DFT results

pristine TiN(100), surface Ti atom (bonded to 5 N, and to P of the adsorbate; 0.1 Å below the adsorbate-free surface's top heavy atom) beside reacted PCl3 (split into Cl2P (on Ti) and Cl (on Ti)), surface coverage 0.86 nm⁻²
functional: r²SCAN+rVV10
remark: other products may be lower
minimum bond distance r_min(Ti–N): 2.10 angstrom
length of the longest titanium–nitrogen bond: 2.14 angstrom
Ti–P(ads) bond length: 2.63 angstrom

NbN in Fm-3m, under a constant hydrostatic pressure of 4 GPa, in tension along [111], other stresses relaxed, stress and strain counted from the hydrostatic state
functional: r2SCAN
remark: in r2SCAN the structure is unstable, or nearly so, even before it's strained
transverse strain perpendicular to the loading direction and to [1-10] at 15% tensile strain: -5.4 %
transverse strain perpendicular to the loading direction and to [1-10] at 17.5% tensile strain: -6.1 %
transverse strain perpendicular to the loading direction and to [1-10] at 20% tensile strain: -6.6 %
transverse strain perpendicular to the loading direction and to [1-10] at 22.5% tensile strain: -7.0 %
transverse strain perpendicular to the loading direction and to [1-10] at 25% tensile strain: -7.4 %
transverse strain perpendicular to the loading direction and to [1-10] at 27.5% tensile strain: -7.7 %

Ge diffusion along the Σ5 (310)[001] symmetric tilt grain boundary in bcc Mo
functional: r2SCAN
remark: this method missed its lab check
energy barrier for Ge interstitial or interstitialcy migration along [001]: 1.37 eV
energy barrier for Ge interstitial or interstitialcy migration along [1-30]: 1.37 eV

a-HfO2 with OH coverage of 6.7 nm⁻², W atom (bonded to 6 Cl, and to O of the surface) of intact adsorbed WCl6, surface coverage 0.84 nm⁻²
functional: r²SCAN on r²SCAN+rVV10 geometries
remark: one small patch, and a learned potential made the glass; at best metastable, as a reacted form is lower; a bond of the surface opens
Bader effective charge of tungsten in the ground state: 2.58 e

H at an O vacancy site in amorphous In Y oxide with In and Y in the atomic ratio 5:1, averaged across sites
functional: DD-PBE0
remark: a learned potential made the glass; not checked against measurements; leaves out levels buried in the valence band, so may be too shallow; some of its traps are shallow in r2SCAN, and may ionise in a larger cell
occupied KS defect level relative to the CBM, charge state -1: -1.24 eV

HfO2 + 6.25 at.% La (cation basis), orthorhombic Pbca, antipolar, with 1.56% of O sites empty to balance the dopant charge, film constrained in plane to the (001) net of the polar phase, biaxially strained by 0%, own lowest-energy orientation, alloy modeled by one Hf30La2O63 SQS
functional: r²SCAN+rVV10
effective coordination number of lanthanum: 6.5
mean bond length of lanthanum atoms: 2.389 angstrom
effective coordination number of hafnium: 6.7
mean bond length of hafnium atoms: 2.136 angstrom
effective coordination number of oxygen: 3.4
mean bond length of oxygen atoms: 2.140 angstrom

Si(100)-(2×1), with one F on each dimer atom, one impact of a neutral 50 eV Ar atom, incident along the normal, on a line that passes 1.28 Å from F 1.5 Å above the top and 1.26 Å from Si at the top, slab at 0 K, depths below the host's highest atom, negative above it
functional: r²SCAN molecular dynamics
remark: one trajectory, not a mean
Ek(slab) after 330 fs: 12.24 eV
Ek(slab) after 372 fs: 10.87 eV
Ek(slab) after 540 fs: 9.32 eV

wurtzite GaN, Fe_{Ga}–V_{N} pair, spin magnetic moments of 4 and 3 μB in charge states 0 and -1, respectively
functional: HSE06
remark: such energies were too low in their lab check
vertical defect-to-conduction-band transition energy, initial charge -1: 1.41 eV
vertical luminescence energy for valence-band hole capture, initial defect charge -1: 1.80 eV